DFT results

## a-Ta2O5 with an OH site density of 4.7 sites/nm², reaction BuSH → SBu* + H* (by S-H scission; BuSH = butanethiol), supercell area of 1.27 nm²
ωB97M-V//r²SCAN+rVV10 results
remark: not checked against measurements; one patch of a glass that a learned potential made; the slab has a lower form
reaction energy to the adsorbed products, relative to the separated reactants: -0.73 eV

## reaction Ir(CH2CHCHCH2)* + O* → Ir* + CH2CHCH(CH2)O* on Ir(111)
RPBE//rev-vdW-DF2 results
remark: the saddle is only one stage's, and another may be higher; a much lower path may exist; DFT didn't follow the whole path
transition-state energy relative to the separately adsorbed reactants: 2.28 eV

## isolated Cu adatom on 2 ML of pseudomorphic Pt on Ru(0001)
r²SCAN+rVV10 results
remark: the added element's arrangement is assumed
nearest-neighbor Pt distance at the saddle point of the minimum-barrier hop: 2.41 Å
transition-state height above the clean surface's topmost atom, for the lowest-barrier hop: 1.92 Å
Bader charge at the saddle point for the most favorable hop: 0.42 e
magnitude of the adatom's Hirshfeld magnetic moment (spin only) at the easiest hop's transition state: 0.00 μB

## BN (F-43m), interstitial P, charge +3
HSE06 results
remark: from a small supercell, whose images affect the defect strongly
on-site force constant of P along the softest direction: 44.2 eV/Å²
intermediate principal on-site spring constant k_mid of phosphorus: 55.5 eV/Å²
on-site IFC of P (stiffest axis): 55.5 eV/Å²

## chlorine-covered (110) surface of silicon, reaction AsH3(g) + Cl* → AsH2* + HCl(g) (exchange with a surface group; the two bonds swap partners) at a surface Si atom, simulation cell of area 1.25 nm²
rev-vdW-DF2//r²SCAN+rVV10 results
remark: not checked against measurements; includes the strain of a crowded layer
E(pre-reaction complex) − E(surface) − E(gas-phase reactant): -0.19 eV
final-state energy with the by-product desorbed, referenced to the isolated reactants: 0.34 eV

## the reaction H2O* + I* → HI* + OH* on Si-terminated tetragonal WSi2(112)
r²SCAN+rVV10//rev-vdW-DF2 results
remark: the same calculation in rev-vdW-DF2 missed its lab check; a lower minimum lies just before the saddle; the top lies below the separated reactants or products
transition-state energy relative to the separately adsorbed reactants: 0.38 eV

## wurtzite AlN co-doped with Ca (4.17% of cation sites) and Zr (4.17% of cation sites), zero stress, single Al44Ca2Zr2N48 SQS, homogeneous polarization switching via the nonpolar h-BN-like phase
r²SCAN+rVV10 results
mean anion displacement relative to the cations: 1.158 Å
effective charge of an anion over its travel: -2.98 e

## the reaction Al(N(CH3)2)F* → Al(N(CH3)2)* + F* on Al/Rh-terminated RhAl(110)
optB88-vdW//rev-vdW-DF2 results
remark: the same calculation in rev-vdW-DF2 missed its lab check
activation energy from the adsorbed reactant: 1.11 eV

## first transition state in the aqueous cleavage of the Si-O bond of Si(OH)3-OSiH3 (a cluster model of SiO2) by HF with HCl, 3 further explicit waters, etchant at 1 mol/L, its parts already together, associative path; at this point: Si-F forms and H transfer
ωB97M-V/SMD//B3LYP-D4 results
Wiberg bond index (WBI) for the Si-O bond to the departing group: 0.64
IAO atomic charge at the Si centre: 1.91 e
leaving O atom charge (IAO): -1.03 e
bond order (Wiberg) of the nascent Si–F bond: 0.26

## amorphous ternary oxide containing gallium and zinc in a mole ratio of 5 to 1, O atom (bonded to 3 Ga; 3.08 Å from the defect) at an O vacancy holding one H (charge -1; as H on metal; the missing O was bonded to 2 Ga and 2 Zn; nearest metals Ga at 1.4 Å, Ga at 1.7 Å, Ga at 2.1 Å, Ga at 3.0 Å and Ga at 3.6 Å)
HSE06 on r²SCAN geometries results
remark: such values missed their lab check; a learned potential made the glass; metals trap two of the electrons, and in HSE06 such forms are almost never as stable as charge +1
NQCC C_Q for ¹⁷O: 5.50 MHz

## Co-doped Σ13 (320)[001] symmetric tilt grain boundary in fcc Cu, Γ = 1/0.69 atoms/nm²
PBEsol results
remark: only its sign in r2SCAN was checked against measurements
Rice-Wang change in work of separation per solute atom, solute at its most stable site on either fracture surface (negative if embrittling): -0.24 eV

## a-InGaZnO4 at a low density of 4.75 g/cm³, In atom (bonded to 5 O at 2.03 to 2.28 Å), quenched structure 1, no defects
r²SCAN with semicore states results
remark: such values missed their lab check, which had only other elements; a learned potential made the glass
C_Q (e²qQ/h) of ¹¹⁵In: 265 MHz

## amorphous ternary oxide containing indium and gallium in a mole ratio of 1 to 1, O atom (bonded to 2 In and 1 Ga; 2.53 Å from the defect) at interstitial H (charge -1; as H on metal; nearest metals Ga at 1.8 Å, In at 2.0 Å, In at 2.7 Å, In at 3.1 Å and In at 3.4 Å)
LAK on r²SCAN geometries results
remark: such values missed their lab check; a learned potential made the glass; usually not the lowest form at this charge; includes a lasting rearrangement of the glass
NQCC C_Q for ¹⁷O: 4.63 MHz

## HfRuP (P-62m, #189)
r²SCAN + Boltzmann transport results
remark: this method missed its lab check; the phonons aren't converged; the lattice has imaginary phonons at 295 K in one or more functionals; the mean free path is too short for Boltzmann transport to be reliable
ρ_ph along the a axis at 673 K: 1140 uOhm cm
ρ_ph along the c axis at 673 K: 237 uOhm cm
ρ_ph,avg at 673 K (average over directions): 502 uOhm cm

## a-HfO2 with an OH site density of 6.7 sites/nm², reaction O-H* + Hf(NEtMe)4 → O-Hf(NEtMe)3* + HNEtMe (Hf(NEtMe)4 = tetrakis(ethylmethylamido)hafnium) at a full inhibitor layer of butanethiol (bound by BuSH + OH* → C4H9S* + H2O; 3.3 per nm²), less one molecule per cell,, supercell area 1.19 nm², p_gas = 10 Pa
transition-state theory on r²SCAN+rVV10 results
remark: not checked against measurements; one patch of a glass that a learned potential made; with estimated vibrations
log10 of the desorption rate constant of the gaseous product in s⁻¹ at 250 °C: 12.7
log10 of the fraction of impinging molecules that react at 250 °C: -0.5

## NiAl (Pm-3m, #221), freestanding 4.05-nm-thick (110)-oriented thin film, 20-atomic-layer-thick film
r2SCAN results
relaxed interlayer spacing d_1,2 (layers numbered from the top): 2.017 Å
relaxed interlayer spacing d_2,3 (layers numbered from the top): 2.015 Å
relaxed interlayer spacing d_3,4 (layers numbered from the top): 2.028 Å

## bare Mo(110), HfI4 adsorbed, 1.12 nm² cell
optB88-vdW//r²SCAN+rVV10 results
remark: not checked against measurements
molecular ΔE_ads (negative for binding): -4.99 eV

## HfN (Fm-3m), randomly placed S atoms on N sites, 12.0 per 100 lattice sites, or 24% of the N sites
PBEsol results
crystal density: 13.0 g/cm^3
ΔV/V_0 vs. the defect-free crystal with equal site count (uncertainty ≥ 0.5 percentage points): 11.4 %

## gas-phase dissociative ionization e⁻ + SiMe3Br → SiMe2Br⁺ + CH3 + 2 e⁻
CCSD(T)//ωB97X-D3(BJ) results
remark: not checked against measurements
thermodynamic threshold (T = 0 K): 10.64 eV

## 7 at.% F-doped silica glass (SiOF) modeled as Si36F8O68, reaction Si-F + H2 → Si-H + HF of one molecule with one Si-F bond, bond with the minimum transition-state energy among those sampled
PBE0-D3(BJ) on r²SCAN+rVV10 geometries results
remark: barely checked against measurements; the glass is a bond-switching model; probably about 0.2 eV too low, to judge by coupled cluster on molecules
barrier to reaction from the molecule's energetically most favourable state beside the bond: 2.62 eV

## gas-phase dissociation GeH3(iPr) → GeH2(iPr) + H
r²SCAN-D4//ωB97X-D3(BJ) results
remark: not checked against measurements
bond dissociation energy D_0: 3.47 eV

## SiH3OCH3(ads) → CH3O(ads) + SiH3(ads) on NbSi2(10-12) with Si termination
r²SCAN+rVV10//rev-vdW-DF2 results
remark: not checked against measurements
reaction energy with each species adsorbed separately: -0.56 eV

## electron-induced ionization and fragmentation of an isolated In(O)H molecule into a weakly bound InO⁺ complex and atomic hydrogen (2 outgoing electrons)
B2GP-PLYP-D3(BJ)//ωB97X-D3(BJ) results
remark: not checked against measurements
thermodynamic threshold (T = 0 K): 11.33 eV

## TaN (Fm-3m), randomly placed O atoms on N sites, 12.0 per 100 lattice sites, or 24% of the N sites
r²SCAN on PBEsol geometries results
remark: the perfect host distorts too; the lattice partly rebuilt itself on relaxing; a cell changed shape, which a film might not allow
approximate percentage of the projected density of states at E_F on Ta atoms: 88 %
approximate percentage of the projected density of states at E_F on N atoms: 10 %
approximate percentage of the projected density of states at E_F on O atoms: 3 %

## silver–antimony neutral-atom pair in isolation, lowest-energy state found, zero impact parameter, as a function of c.m. collision energy
scalar-relativistic MP2 results
remark: not checked against measurements
r_min at 1000 eV: 0.719 Å

## V_O with H and F added, near the amorphous Al2O3/amorphous InGaZnO4 interface, depth in a-InGaZnO4 = 6.4 Å, relative to interface 1
HISS results
remark: one site in one model; the defect moves or rebonds away from this site; a lower structure may be missing; not checked against measurements
defect passivation energy versus isolated H2 and F2 molecules, negative if exothermic, E_F at mid-gap of amorphous InGaZnO4: -4.13 eV
passivation reaction energy (negative if exothermic) from HF (Fermi level at mid-gap of amorphous InGaZnO4): -1.08 eV

## anatase TiO2 with 1 Mg for Ti and 2 Ta for Ti in 16 formula units, lowest arrangement found, stress-free, space group P-4m2, the ideal anatase cell's axes a ≤ b, single domain at 0 K and fixed strain
r²SCAN+rVV10 with PBEsol's Born charges and ε∞ results
remark: this method missed its lab check
ε_r along b between E = −1 and +1 MV/cm: 54.7
induced polarisation along the b axis at 1 MV/cm: 4.75 μC/cm2
b-axis energy storage density (ESD) at 1 MV/cm: 2.36 J/cm³

## substitutional defect Os_W in an unsupported 2H-WS2 sheet one monolayer thick
r²SCAN+rVV10 results
remark: not checked against measurements
defect formation energy in the neutral charge state, with chemical potentials set by hcp Os and bcc W: 3.37 eV

## CH3C* on Al-terminated Al3Ta(110)
r²SCAN+rVV10//rev-vdW-DF2 results
remark: the same calculation in rev-vdW-DF2 missed its lab check
formation energy (reference species: CH4(g), H2(g)): 2.35 eV

## dissociation of GeH2FCl into GeH2F and Cl in the gas phase
PBE0-D3(BJ)//ωB97X-D3(BJ) results
remark: not checked against measurements
bond dissociation energy D_0: 4.15 eV

## beta-Si3N4, nitrogen monovacancy complexed with antisite silicon on the nitrogen sublattice (VN–SiN), first N site 3-coordinate by Si, mean 1.73 Å, second N site 3-coordinate by Si, mean 1.74 Å, spin-only moments 0 μB (charge 0) and 1 μB (charge -1), charge -1 in a higher-lying local minimum
HSE06 results
remark: one charge is never the lowest (negative U)
transition level ε(0/1-) measured from the VBM: 3.75 eV
transition level ε(0/1-) measured down from the CBM: 2.02 eV

## yttrium-doped rocksalt Zn0.67Mg0.33O, dopant site fraction 8.33%, compensating cation-vacancy site fraction 4.17%, zero stress, one Zn26Mg16Y4O48 special quasirandom structure (SQS)
r²SCAN+rVV10 results
Zn effective coordination number: 5.7
d_mean(Zn), bond length: 2.127 Å
Mg effective coordination number: 5.9
d_mean(Mg), bond length: 2.110 Å
Y effective coordination number: 5.8
d_mean(Y), bond length: 2.224 Å